Computed values

With DFT-PBEsol, we obtain for AlTe in I4/mcm, No. 140 a highest Γ-point phonon frequency of the simulation cell of 329.1 1/cm.
With DFT-PBEsol, we obtain for Pt<sub>3</sub>NiTa<sub>6</sub> in Amm2, No. 38 (-0.75% biaxial strain in the (100) plane) (remark: without LO-TO splitting) an ω<sub>max</sub>(Γ) of 186 1/cm.
Calculations on RbIBr<sub>2</sub> in R-3m, No. 166 with SevenNet-l3i5 (machine-learned potential) yield a V/N of 55.5 Å³ per atom.
Calculations on CdMgSTe in P3m1, No. 156 (+1% uniaxial strain along [0001]) with PBEsol+D3(BJ) yield a wavenumber of the lowest-lying optical phonon at the Brillouin zone centre (negative if imaginary) of 34.39 1/cm.
With r2SCAN+rVV10, we obtain for hexagonal BN (-0.5% uniaxial strain along [11-20]) a c of 6.462 Å, a ρ of 2.361 g/cm3, a mean nearest-neighbor separation of 1.441 Å, a minimum first-shell distance around N of 1.441 Å, a longest N bond length in the first coordination shell of 1.445 Å and an average transverse strain of 0.059 %. Experiment gives unstrained BN (hexagonal (h-BN), P63/mmc) a = 2.5, c = 6.6 Å. Experiment gives unstrained BN (hexagonal, P63/mmc) a density of 2.2 g/cm³.
Calculations on Cd<sub>2</sub>PbS<sub>2</sub>Se in Cmc2<sub>1</sub>, No. 36 with DFT-r2SCAN yield an electron effective mass of 0.67 mₑ.
With PET-OMat-S (machine-learned potential), we obtain for ordered Cd<sub>0.5</sub>Zn<sub>0.5</sub>O in R3m, No. 160 a V/N of 14.6 Å³ per atom.
Calculations on Li<sub>3</sub>N in Pm-3m, No. 221 with DD-r2SCANH yield a calculated VBM–CBM gap of 2.25 eV. As measured, Li3N (P6/mmm) has a band gap of 2.2 eV (300 K).
Calculations on Ag<sub>2</sub>GeS<sub>2</sub>Te in Cmc2<sub>1</sub>, No. 36 with PET-OMat-S (machine-learned potential) yield a G<sub>Hill</sub> of 14.16 GPa, a Young's modulus (Voigt–Reuss–Hill average) of 38.52 GPa, a highest Γ-point phonon frequency of the simulation cell of 364.9 1/cm, a ν<sub>VRH</sub> of 0.360, a longitudinal wave speed c<sub>L</sub> in a polycrystal of 3.551 km s⁻¹ and a transverse sound velocity v<sub>t</sub> of the polycrystalline aggregate of 1.660 km s⁻¹.
Calculations on ordered Cs<sub>0.5</sub>Li<sub>0.5</sub>I in P4/nmm, No. 129 (+1.5% uniaxial strain along [001]) with DFT-r2SCAN yield a static dielectric constant κ of 8.1.
Calculations on Ti4InGeN2 in P-6m2 with DFT-HSE06 yield a density of states N(E) averaged over approximately E<sub>F</sub> ± 0.2 eV of 0.387 states/eV per atom.
With PET-OMAD-S (machine-learned potential), we obtain for GeSnSe2 in C2/m a highest Γ-point phonon frequency of the simulation cell of 152.6 1/cm.
With DFT-PBEsol, we obtain for Cs2ZnO2 in I4/mmm a direction-averaged hole mass m<sub>h</sub> (harmonic mean) of 1.816 mₑ, a G<sub>Hill</sub> of 8.63 GPa, a Young's modulus (Voigt–Reuss–Hill average) of 23.29 GPa, an elastic modulus C<sub>11</sub> of 31.64 GPa and an elastic modulus C<sub>12</sub> of 16.91 GPa.
Calculations on GaHg<sub>2</sub>CuSe<sub>4</sub> in I-4, No. 82 with DFT-HSE06 yield a V/N of 25.5 Å³ per atom.
Calculations on Ga<sub>2</sub>Na<sub>2</sub>O<sub>2</sub>SSe in Pm, No. 6 (-1% biaxial strain in the (001) plane) with DFT-r2SCAN yield a V/N of 18.9 Å³ per atom.
With AM05, we obtain for IrRuZrSc in F-43m, No. 216 a formation energy of -0.79 eV per atom.
Calculations on GaCuNa<sub>2</sub>F<sub>6</sub> in C2/m, No. 12 with PBEsol+D3(BJ) yield a wavenumber of the lowest-lying optical phonon at the Brillouin zone centre (negative if imaginary) of -25.54 1/cm, an average ε<sub>∞</sub> of 2.223 and a mean long-wavelength refractive index of 1.491.
With DFT-PBEsol, we obtain for Ca<sub>3</sub>S<sub>2</sub>Se in P-3m1, No. 164 (-3.6% biaxial strain in the (10-10) plane, other dimensions held) a calculated VBM–CBM gap of 1.67 eV.
Calculations on Zn<sub>2</sub>BeS<sub>3</sub> in Imm2, No. 44 (at 3 GPa) with DD-PBE0 yield a calculated smallest direct gap of 4.526 eV.
With DFT-PBEsol, we obtain for Pb<sub>3</sub>BaF<sub>8</sub> in Pm-3m, No. 221 a highest Γ-point phonon frequency of the simulation cell of 326.8 1/cm, a ν<sub>VRH</sub> of 0.349, a longitudinal wave speed c<sub>L</sub> in a polycrystal of 3.824 km s⁻¹, a transverse sound velocity v<sub>t</sub> of the polycrystalline aggregate of 1.840 km s⁻¹ and a Debye temperature (elastic) of 236.7 K.
With DFT-PBEsol, we obtain for Mg3HfZrTiN6 in C2 a formation energy of -1.48 eV per atom.
Calculations on MgSr<sub>2</sub>Ba in P4/mmm, No. 123 with MACE-MPA-0 (machine-learned potential) yield a wavenumber of the lowest-lying optical phonon at the Brillouin zone centre (negative if imaginary) of 50.35 1/cm.
Calculations on HfAu2 in I4/mmm with DFT (LDA) yield a density of states N(E) averaged over approximately E<sub>F</sub> ± 0.2 eV of 0.469 states/eV per atom, a mean magnitude of the group velocity on the Fermi surface of 3.011 10⁵ m/s, a G<sub>Hill</sub> of 41.92 GPa, a Young's modulus (Voigt–Reuss–Hill average) of 117.3 GPa, an elastic modulus C<sub>11</sub> of 206.7 GPa and an elastic modulus C<sub>12</sub> of 201.4 GPa.
With N12-SX, we obtain for Hf2SnSe6 in P-3m1 (+1% biaxial strain in the (0001) plane) a calculated smallest direct gap of 1.856 eV.